Within r²SCAN+rVV10, (Y, W)-codoped t-HfO2 (P42/nmc) with dopants on 6.25% and 3.12% of cation sites, respectively (stress-free, one quasi-random Hf29Y2WO64 cell) (remark: not checked against measurements; the tetragonal cell is distorted, and is tetragonal only on average) is found to have a theoretical band gap (counting any defect levels) of 3.29 eV.

Within rev-vdW-DF2, the band of the bend of OH bonded to Hf (one mode per cell) at the reacting site before the step O-H* + MoO2Cl2 → O-MoO2Cl* + HCl on a-HfO2 with 6.7 surface OH sites per nm² (1.2 nm² cell) (remark: such values missed their lab check in r2SCAN+rVV10; one small patch, and a learned potential made the glass) is found to have a band position (harmonic approximation) of 818 cm-1.

Within r²SCAN, HfN in Fm-3m (in shear on (111) along [11-2], other stresses relaxed) is found to have a τ_true(γ = 1.4%) of 2.80 GPa, a τ_true(γ = 3.5%) of 6.93 GPa, a τ_true(γ = 7%) of 13.3 GPa, a τ_true(γ = 10.5%) of 19.5 GPa, a τ_true(γ = 14%) of 25.4 GPa and a τ_true(γ = 17.5%) of 30.2 GPa.

Within r²SCAN ΔSCF, a Ti atom (bonded to 4 N at 1.98 to 2.17 Å and 2 O at 2.15 to 2.22 Å; 3.2 Å from the defect's centre; in the electrode's outer plane) at Al on N's site (2.1 Å into the amorphous Al2O3 from the electrode's outer plane) in a stack of TiN(001)/a-Al2O3/TiN(001) (+5.2 O/nm²) (remark: atoms' shifts narrowly missed their lab check; one small model of the interface; the stack has a lower, rebuilt form; includes a wider rearrangement of the stack; atoms move off their sites) is found to have a Ti 2p3/2 BE (vs. E_F, calibrated to one measured line) of 455.44 eV and an E_B(Ti 2p) − mean E_B(Ti 2p, defect-free electrode interior) of 0.41 eV.

One impact of a neutral 25 eV Xe atom on O/Mo(110) (2×1), θ = 0.5 ML, threefold-hollow adsorption (incident along the normal, aimed at a point 0.1 Å from the highest Mo atom, on a line that passes 1.77 Å from O 1.1 Å above the top and 1.78 Å from O 1.1 Å above the top, slab at 0 K) was studied in r²SCAN molecular dynamics (remark: not checked against measurements; one trajectory, not a mean), where its count of broken slab bonds among the remaining atoms after relaxation equals 2 and its number of bonds created between the surviving slab atoms after relaxation equals 2.

Within r²SCAN+rVV10, Hf0.5Zr0.5O2 in the polar orthorhombic Pca2_1 structure with Sr replacing 3.12% of the cations and O vacancies on 1.56% (compensating) and 1.56% (uncompensated) of the O sites (stress-free, one quasi-random Zr16Hf15SrO62 cell, uniform polarization reversal with oxygen crossing the cation planes, through Pbcm) (remark: this method missed its lab check; real films switch at far lower fields) is found to have an E_c (intrinsic, max. path slope, forward) of 16.3 MV/cm and an intrinsic coercive field from max. dE/dP along the path, backward switching of 16.4 MV/cm.

An O atom (bonded to 3 Ga at 1.84 to 1.93 Å) (the lower in coupling of 2 such) in a-GaZnO (Ga:Zn = 2:1) (defect-free, quenched sample 5) was studied in HSE06 on r²SCAN geometries (remark: such values missed their lab check; a learned potential made the glass), where its ¹⁷O quadrupole coupling constant (C_Q) equals 5.49 MHz.

An O atom (in H2O, which has no bond to the surface; bonded to 2 H; accepting an H bond from N, donating an H bond to O) of reacted H2O2 (split into O (on Ti) and H2O (with no bond to the surface)) on NH-terminated TiN(111) (1 ML of NH on the sites of the next N layer) (coverage 1.08 per nm²) was studied in r²SCAN+rVV10 (remark: an idealized termination; other products may be lower), where its minimum bond distance r_min(O–H) equals 0.96 Å, its distance from O to its farthest bonded H neighbor equals 0.99 Å, its d(H···A) of the H-bond accepted from N equals 2.23 Å, its length of the hydrogen bond donated to oxygen, measured between H and the acceptor equals 1.72 Å and its vertical position with respect to the top non-H surface atom prior to adsorption equals 2.7 Å.